Task: estimate the RPBE ΔSCF on r2SCAN+rVV10 geometries result for a C atom (bonded to 2 H, C and Al, and to Co of the surface) of intact adsorbed AlEt3 on Si-terminated bare CoSi2(111) surface (outermost trilayer Si-Co-Si) (coverage = 0.91/nm2) (remark: its lab check passed, but had no case like this; at best metastable, as a reacted form is lower).
Answer: C 1s XPS peak position on a Fermi-referenced binding-energy scale calibrated with one measured line 284.00 eV

Q: What does r2SCAN ΔSCF on r2SCAN+rVV10 geometries give for a C atom (in C3H7ClSi; bonded to 2 H, C and Si) of the adsorbed product of the step O-Si(nPr)Cl2* + H → O-Si(nPr)Cl* + HCl (earlier: Si(nPr)Cl3 binds at O-H and loses Cl as HCl) on (101) face of alpha-cristobalite SiO2 carrying 4.9 hydroxyls per square nanometre as single silanols (coverage = 0.61/nm2) (remark: its lab check passed, but had no case like this; the product may have lower forms)?
A: The C 1s binding energy (referenced to the vacuum level of the adsorbate-free surface, calibrated to one measured line) is 289.94 eV.

Task: estimate the PBEsol ΔSCF on r2SCAN+rVV10 geometries result for a C atom (bonded to H, C and S; one of 2 alike) of intact adsorbed thiophene on bare Cu(111) (coverage 1.14 per nm²) (remark: its lab check passed, but had no case like this).
Answer: C 1s XPS peak position on a Fermi-referenced binding-energy scale calibrated with one measured line 284.81 eV

Task: estimate the r2SCAN ΔSCF on r2SCAN+rVV10 geometries result for a C atom (bonded to 3 F and C) of intact adsorbed CF3COOH on Ru(0001) (clean surface) (coverage = 0.99/nm2) (remark: its lab check passed, but had no case like this).
Answer: C 1s XPS peak position on a Fermi-referenced binding-energy scale calibrated with one measured line 291.06 eV

Q: What does r2SCAN ΔSCF on r2SCAN+rVV10 geometries give for a C atom (bonded to 2 H, O and C) of intact adsorbed EtOH on bare α-Al2O3 (0001) substrate (coverage = 0.73/nm2)?
A: The C 1s binding energy (referenced to the vacuum level of the adsorbate-free surface, calibrated to one measured line) is 292.58 eV.

Task: estimate the PBEsol ΔSCF on r2SCAN+rVV10 geometries result for a C atom (bonded to 3 H and N; one of 3 alike) of intact adsorbed NMe3 on TiN(100) (clean surface) (coverage = 0.86/nm2) (remark: its lab check passed, but had no case like this; the hole is probably overscreened in this small cell).
Answer: C 1s XPS peak position on a Fermi-referenced binding-energy scale calibrated with one measured line 286.88 eV

Task: estimate the RPBE ΔSCF on r2SCAN+rVV10 geometries result for a C atom (in C5O5W; bonded to O and W; one of 3 alike) of reacted W(CO)6 (split into C5O5W (on Co) and CO (on Co)) on bare Co(0001) (coverage 1.19 per nm²) (remark: its lab check passed, but had no case like this; other products may be lower).
Answer: C 1s XPS peak position on a Fermi-referenced binding-energy scale calibrated with one measured line 285.47 eV

Q: What does r2SCAN ΔSCF on r2SCAN+rVV10 geometries give for a C atom (in C5H2F6O2; bonded to O and 2 C, and to Si of the surface) of reacted hexafluoroacetylacetone (enol) (inserted into a surface Si-Si bond) on Si(100)-(2×1) with every dimer capped by one OH and one H, the OH groups aligned on one side of the row (coverage = 0.85/nm2) (remark: its lab check passed, but had no case like this; other products may be lower)?
A: The C 1s binding energy (referenced to the vacuum level of the adsorbate-free surface, calibrated to one measured line) is 291.28 eV.

Q: What does HSE06 ΔSCF on r2SCAN+rVV10 geometries give for a C atom (bonded to O and 2 C, and to O of the surface) of intact adsorbed hexafluoroacetylacetone (enol) on hydroxylated m-ZrO2(-111) at a bridging OH coverage of 4.5 nm⁻² (coverage = 0.75/nm2) (remark: its lab check passed, but had no case like this; at best metastable, as a reacted form is lower; a bond of the surface opens)?
A: The C 1s binding energy (referenced to the vacuum level of the adsorbate-free surface, calibrated to one measured line) is 293.69 eV.

Q: What does HSE06 ΔSCF on r2SCAN+rVV10 geometries give for a C atom (bonded to H, O and C, and to N of the surface) of intact adsorbed butanal on a-Si3N4 with 4.3 NH2/nm² and 4.3 NH/nm² (coverage = 0.86/nm2) (remark: its lab check passed, but had no case like this; one small patch, and a learned potential made the glass; the surface is metastable, as it has a lower form; at best metastable, as a reacted form is lower)?
A: The C 1s binding energy (referenced to the vacuum level of the adsorbate-free surface, calibrated to one measured line) is 291.25 eV.

Q: What does r2SCAN ΔSCF on r2SCAN+rVV10 geometries give for a C atom (bonded to H and 2 C, and to 3 Rh of the surface) of intact adsorbed MgCp2 on Rh(111) (clean surface) (coverage = 1.01/nm2) (remark: its lab check passed, but had no case like this; partly dissociated, with a bond stretched by over 18%; at best metastable, as a reacted form is lower)?
A: The C 1s XPS peak position on a Fermi-referenced binding-energy scale calibrated with one measured line is 284.45 eV.

Q: What does PBEsol ΔSCF on r2SCAN+rVV10 geometries give for a C atom (bonded to O and W; one of 4 alike) of intact adsorbed W(CO)6 on NiAl(110) (clean surface) (coverage = 1.08/nm2) (remark: its lab check passed, but had no case like this; at best metastable, as a reacted form is lower)?
A: The C 1s XPS peak position on a Fermi-referenced binding-energy scale calibrated with one measured line is 286.24 eV.